Calculated properties

film of MgAl2O4(110) on Nb(110) by r2SCAN+rVV10 (remark: this method missed its lab check) => out-of-plane high-frequency dielectric constant of the film 2.94
film of Ti5Si4(001) on Ba2ZrO4(001) by r2SCAN+rVV10 (remark: this method failed a lab check: work of separation) => work of separation 1.36 J/m^2
film of W2C(101) on CaZn2As2(0001) by r2SCAN+rVV10 (remark: this method failed a lab check: work of separation) => work of separation 2.48 J/m^2
crystalline Re3Tc on amorphous Al2O3 with 2 O/nm² between them by r2SCAN meta-GGA (remark: a learned potential made the glass) => vacuum WF of the gate electrode with the dielectric removed 5.002 eV, work of adhesion W_ad for rigid separation 1.461 J/m^2
film of Ba3SnO(110) on cubic CdSe(110) by r2SCAN+rVV10 (remark: this method failed a lab check: work of separation) => work of separation 1.22 J/m^2
crystalline Cr3W deposited on Al2O3, with 7 interfacial O atoms per nm² by r2SCAN meta-GGA (remark: a learned potential made the glass) => vacuum WF of the gate electrode with the dielectric removed 5.263 eV, work of adhesion W_ad for rigid separation 1.518 J/m^2
crystalline IrRe deposited on Al2O3, with 7 interfacial O atoms per nm² by r2SCAN meta-GGA (remark: a learned potential made the glass; this method failed its lab check) => EWF 5.909 eV
Al2TiO5(010) contacted by PrPt2(111) by r2SCAN+rVV10 with HSE06 band edges (remark: this method failed a lab check: a barrier's change between two metals on one substrate; 4f levels left out) => electron barrier height 0.50 eV, hole barrier height 4.23 eV
P-4m2 AlInP2(001) [zincblende (100)] on F-43m GaAs(100), fit 2 by r2SCAN+rVV10 with dielectric-dependent hybrid r2SCAN band edges (remark: not checked against measurements) => E_v(AlInP2) - E_v(GaAs) -0.71 eV, E_c(AlInP2) - E_c(GaAs) 0.31 eV; vs experimental value: the interface of GaAs with In0.5Al0.5P: valence band offset 0.62 eV (GaAs's edge is the higher), conduction band offset 0.31 eV (In0.5Al0.5P's edge is the higher)
crystalline W3VN4 deposited on ZrO2, with 2 interfacial O atoms per nm² by r2SCAN meta-GGA (remark: a learned potential made the glass; this method failed its lab check) => EWF 4.106 eV
KNbO3/KNb0.5Ta0.5O3 heterojunction, coherently strained to (001)-oriented SrTiO3 by a dielectric-dependent hybrid+SOC (remark: this method failed a lab check: barrier for electrons) => E_c(KNb0.5Ta0.5O3) - E_c(KNbO3) 0.303 eV
Ga0.8125Al0.1875N/Ga0.9375Al0.0625N heterojunction, coherently strained to (0001)-oriented GaN by HSE06+SOC => E_c(Ga0.9375Al0.0625N) - E_c(Ga0.8125Al0.1875N) -0.131 eV, theoretical band gap E_g of Ga0.8125Al0.1875N 3.572 eV, theoretical band gap E_g of Ga0.9375Al0.0625N 3.346 eV
film of hexagonal GaN(10-10) on MgO2H2(0001) by r2SCAN+rVV10 => work of separation 0.94 J/m^2, minimum atom–atom distance between film and substrate 1.75 Å, interfacial dipole energy 3.97 eV
crystalline Ta3TiN4 deposited on HfO2, with 7 interfacial O atoms per nm² by r2SCAN with HSE06 band edges (remark: a learned potential made the glass; doubtful) => hole barrier height 3.115 eV
NbRh3/InAlAs2(001) metal-semiconductor junction by r2SCAN with HSE06 band edges (remark: this method failed its lab check) => electron barrier height 0.70 eV, hole barrier height 0.66 eV
BiScO3/Pb0.5Ba0.5TiO3 heterojunction, coherently strained to (001)-oriented Pb0.5Ba0.5TiO3 by a dielectric-dependent hybrid+SOC => E_v(BiScO3) - E_v(Pb0.5Ba0.5TiO3) 0.075 eV, theoretical band gap E_g of BiScO3 3.568 eV, theoretical band gap E_g of Pb0.5Ba0.5TiO3 2.553 eV
Al3Sc(111) on TaN(10−11) (ε-TaN structure) by r2SCAN+rVV10 => interface spacing 1.62 Å
K2S(111) contacted by TmAu(111) by r2SCAN+rVV10 with HSE06 band edges (remark: this method failed a lab check: a barrier's change between two metals on one substrate; 4f levels left out) => electron barrier height 0.02 eV, hole barrier height 3.33 eV
Pm-3m PrHg(111) on P63mc BeO(0001)A by r2SCAN+rVV10 with HSE06 band edges (remark: this method failed a lab check: a barrier's change between two metals on one substrate; 4f levels left out) => electron barrier height 4.73 eV, hole barrier height 4.86 eV
P4/mmm MnAl(101) on P-3m1 SrMg2N2(10-11) by r2SCAN+rVV10 (remark: this method failed a lab check: work of separation) => work of separation 0.95 J/m^2
AlN/Ga0.75Al0.25N heterojunction, coherently strained to (0001)-oriented AlN by HSE06+SOC => E_c(Ga0.75Al0.25N) - E_c(AlN) -1.143 eV, theoretical band gap E_g of AlN 5.636 eV, theoretical band gap E_g of Ga0.75Al0.25N 3.856 eV
Fm-3m PbS(100) on P4/nmm LaSF(001) by r2SCAN+rVV10 => work of separation 0.96 J/m^2, minimum atom–atom distance between film and substrate 2.74 Å, interfacial dipole energy -1.08 eV
Bi/AlP(001) metal-semiconductor junction by r2SCAN meta-GGA => interfacial energy 0.99 J/m^2
crystalline MoTi deposited on ZrO2 by r2SCAN with HSE06 band edges (remark: a learned potential made the glass; doubtful) => hole barrier height 4.185 eV